Calculated properties

compound, case, theory, remark, energy of the heaped or upright form less the flat-lying form [eV]
In_4 cluster on 1L-MoS₂, without surface reaction, HSE06+D3(BJ)//r²SCAN+rVV10, "the same calculation in r2SCAN+rVV10 missed its lab check; a larger cell may hold a lower, longer shape; the program warned about an electronic state", 0.79
"a 6-atom Ag cluster on Ru(0001), with a full layer of H in fcc hollows", unreacted with the surface, r²SCAN+rVV10, this method missed its lab check, -0.10
2-atom molybdenum cluster on the α-cristobalite SiO₂(101) surface functionalized with 4.9 Si-CH₃ groups/nm², without surface reaction, r²SCAN+rVV10, this method missed its lab check; rests on an intact structure that is metastable against reacting with the surface; the flat form isn't level, -0.17
Al5 cluster on Ag(111), without surface reaction, r²SCAN+rVV10, this method missed its lab check, 0.63
6-atom silver cluster on the bare (0001) face of β-Si₃N₄, without surface reaction, DFT (PBEsol), "the same calculation in r2SCAN+rVV10 missed its lab check; the surface is metastable, as it has a lower form; the flat form isn't level", -0.20
"Ag_3/Ge(100)-p(2×2), clean, asymmetric dimers", without surface reaction, DFT (PBEsol), the same calculation in r2SCAN+rVV10 missed its lab check; may include a change of the surface itself; an atom lies within the surface, 0.70
Co5 cluster on Mo(110), without surface reaction, RPBE, the same calculation in r2SCAN+rVV10 missed its lab check; its magnetic state differs between methods, 0.61
cluster of 4 Pt atoms on Pt(111), without surface reaction, DFT (PBEsol), the same calculation in r2SCAN+rVV10 missed its lab check, 0.41
3-atom molybdenum nucleus on the clean AlN(101̄0) surface, without surface reaction, DFT (PBEsol), the same calculation in r2SCAN+rVV10 missed its lab check, 1.22
3-atom iridium nucleus on the clean monoclinic HfO₂(1̄11) surface, without surface reaction, DFT (PBEsol), the same calculation in r2SCAN+rVV10 missed its lab check; rests on an intact structure that is metastable against reacting with the surface, -0.84
gold cluster (n = 2) on a bare theta-phase TaN(0001) substrate with an tantalum-terminated surface, without surface reaction, r²SCAN+rVV10, "this method missed its lab check; the slab's magnetism may be an artefact; the heaped form may be barely stable, or a saddle", 2.62
"a 4-atom Mo cluster on bare TiN(111), ending in Ti", unreacted with the surface, r²SCAN+rVV10, this method missed its lab check; the program warned about an electronic state; the slab's magnetism may be an artefact, 1.35